DFT results

[harmonic transition-state theory on r2SCAN+rVV10//rev-vdW-DF2] reaction Ni(CH2CHCH2)* + H* → Ni* + CH3CHCH2* on Ni/Si-terminated NiSi(010) (axes b < a < c) (remark: the same calculation in rev-vdW-DF2 missed its lab check on barriers): log10 of the forward rate constant in s⁻¹ (200 °C, per site at unit coverages) = 1.6, log10 of the forward rate constant in s⁻¹ (300 °C, per site at unit coverages) = 3.6, log10 of the forward rate constant in s⁻¹ (400 °C, per site at unit coverages) = 5.0, log10 of the backward rate constant in s⁻¹ (300 °C, per site at unit coverages) = 3.0
[DD-PBE0 on HSE06 geometries] ferroelectric orthorhombic hafnium(IV) oxide, Sc_Hf-H_i complex, charge -1, spin 1/2, about C1 symmetry, nucleus: Hf with 7 O at 2.04 to 2.26 Å, 2.6 Å from the atom with the most spin (remark: this charge is never the stable one; the electron may be partly the host's own): net spin on the atom (in its Voronoi cell) = 0.187 electrons
[rev-vdW-DF2] reaction cyclo[CH2CH2CH2CH2CH2CH2CHCH]* → cyclo[CH2CH2CH2CHCH2CH2CHCH]* + H* on Al/Cu-terminated η2-CuAl(001) (axes b < c < a) (remark: not checked against measurements): reaction energy (each species adsorbed separately) = 0.46 eV
[r2SCAN molecular dynamics] (100) surface of silicon, initially bare with p(2×2) buckled dimers, after addition of 13.5 fluorine atoms per square nanometer, one impact of a neutral 35 eV Ar atom, incidence: normal, impact parameters: 0.72 Å (F, 1.0 Å above origin) and 1.81 Å (Si, 0.2 Å below origin), slab temperature: 0 K, depth origin: topmost host atom, positive downward (remark: one trajectory, not a mean): depth of the projectile (at 32.2 fs) = -1.12 Å, depth of the projectile (at 42.5 fs) = -0.77 Å, depth of the projectile (at 77.8 fs) = -0.50 Å, depth of the projectile (at 129.4 fs) = -0.65 Å, depth of the projectile (at 198.4 fs) = -1.77 Å, depth of the projectile (at 258.4 fs) = -2.99 Å
[r2SCAN+rVV10] a 4-atom Pt cluster on bare TiC(100), unreacted with the surface (remark: this method missed its lab check): energy of the heaped or upright form less the flat-lying form = 0.28 eV
[LDA on r2SCAN+rVV10 geometries] polar Pca2_1 Hf0.5Zr0.5O2(001) slab between the (110) faces of two molybdenum electrodes shorted together, 8 cation planes thick, ordered alloy, bcc Mo strained to fit the film, abrupt single-domain model, polarization counted from cubic fluorite, with 1/2 O added and 1/2 H added for each outermost cation at its top interface, at the top electrode (remark: the same calculation in r2SCAN+rVV10 missed its lab check; includes any change in the interface's bonding): change in the electron barrier on polarization switching (pointing away from the electrode minus toward it) = 0.18 eV
[r²SCAN] amorphous gallium zinc oxide with an atomic Ga:Zn ratio of 1:1, O atom (bonded to 3 Ga and 1 Zn; to 3 Ga without the defect; 3.27 Å from the defect) at interstitial H (charge +1; as a hydroxyl; nearest metals Zn at 2.5 Å, Ga at 2.5 Å, Zn at 2.5 Å, Zn at 2.6 Å and Ga at 2.8 Å) (remark: not checked against measurements; a learned potential made the glass; includes a lasting rearrangement of the glass; without the cell's charged background, about 0.2 eV higher per unit of positive charge; with the core hole its sign may differ): initial-state O 1s binding-energy shift (relative to its element's mean in the defect-free film) = 0.82 eV, initial-state O 1s binding-energy shift (relative to the same atom without the defect) = 0.53 eV
[r2SCAN+rVV10] Ge(100)-(2×1), with one H on each dimer atom, etch step (*Ge)2(*GeH)Ge• + HF(g) → (*Ge)2(*GeH)GeF + H(g) (the dangling bond taking F from HF), 1.28 nm² cell: change in the cell's outward dipole (after the step, with any gaseous product gone, from the surface before the step) = -0.20 e Å
[LAK on r2SCAN geometries] amorphous In-Ga-Zn oxide (In:Ga:Zn = 3:2:1), O atom (bonded to 1 In, 1 Ga and 1 Zn at 1.79 to 2.06 Å), defect-free, quenched sample 7 (remark: such values missed their lab check; a learned potential made the glass): quadrupole coupling C_Q of ¹⁷O = 4.57 MHz
[r²SCAN] carborundum (F-43m, #216), V substituting for Si at the Si core of a 90° Shockley partial, Burgers vector 1/6⟨112⟩, line along ⟨110⟩, glide plane (111), core structure: glide set, with the double-period reconstruction, one defect per 12.3 Å of line (remark: not checked against measurements): transition level above the bulk valence band (+2/+1, at the core) = 0.62 eV, transition level above the bulk valence band (+1/0, at the core) = 0.83 eV, transition level above the bulk valence band (0/-1, at the core) = 1.63 eV, transition level above the bulk valence band (+1/0, in the bulk) = 1.07 eV
[DD-r2SCAN] ZB gallium monoarsenide, S_As-V_As complex, spin magnetic moments of 0 and 1 μB in charge states +2 and +1, respectively (remark: one charge is never the lowest (negative U); the pair isn't bound at some charges; the carrier changes its orbital on the way; one vibration describes it poorly; from an extrapolated curve; such barriers missed their lab check, and real ones can be far lower): classical capture barrier from the configuration-coordinate curves (electron capture at charge +2) = 0.01 eV
[r2SCAN+rVV10] one Cl atom on free-standing graphene with a divacancy whose 4 rim atoms are replaced by N and O in turn (remark: r2SCAN+rVV10 missed the one such barrier measured; bonds of the sheet break open): energy relative to the free atom (at the transition state for passing through) = 1.37 eV, energy relative to ½ Cl2 (at the transition state for passing through) = 2.66 eV, energy relative to an adatom on the pristine sheet (at the transition state for passing through) = 2.25 eV
[r2SCAN on HSE06 geometries] α-aluminum(III) oxide, Ga_Al-V_Al complex, charge -2, spin 1/2, about C1 symmetry, nucleus: O with 4 Al at 1.86 to 2.04 Å, 2.48 Å from the atom with the most spin (remark: in a test radical the isotropic part was over 25% off the all-electron value): isotropic ¹⁷O hyperfine coupling a = -23.4 MHz, axial ¹⁷O hyperfine coupling b (A∥ = a + 2b) = -23.4 MHz
[r2SCAN+rVV10 on rev-vdW-DF2 geometries] clean rutile SnO2 (110) surface, ordered monolayer of the thiol C11H25NS (R-SH → RS* + H*, R = 11-aminoundecyl, H* on a surface anion), 4.66 × 10¹⁴ molecules/cm², 2 per cell (remark: this kind of calculation missed its lab check; sensitive to the slab's thickness; such changes were mostly too negative; may be far off, as the layer closes the slab's gap): change in work function on coating (the step in the vacuum level, with no band bending) = -2.47 eV
[rev-vdW-DF2//r2SCAN+rVV10] (100) HfF4 with one additional HfF4 unit, reaction Hf* + 4 F* + 4 C2H6(g) → Hf(C2H5)4(g) + 4 HF(g) at the added Hf atom (originally bonded to 6 F), lateral cell area of 1.52 nm² (remark: r2SCAN+rVV10 missed its lab check on which materials etch): overall reaction energy per atom removed = 11.28 eV
[HSE06 on r2SCAN+rVV10 geometries] monolayer PtSe2 on a polar monolayer of CuBiP2Se6, √3×√3 on 1×1 cells, rotated by 30°, the polar layer strained to fit, the polar layer's dipole towards PtSe2, which lies on its side with the Cu (remark: not checked against measurements): valence band maximum relative to the vacuum above (at 0.47 of the way from Γ to M in the supercell's folded zone) = -5.914 eV, share of the valence band maximum on layer 1 from the bottom = 70 %, share of the valence band maximum on layer 2 from the bottom = 30 %, conduction band minimum relative to the vacuum above (at 0.71 of the way from Γ to K in the supercell's folded zone) = -4.185 eV, share of the conduction band minimum on layer 1 from the bottom = 7 %, share of the conduction band minimum on layer 2 from the bottom = 93 %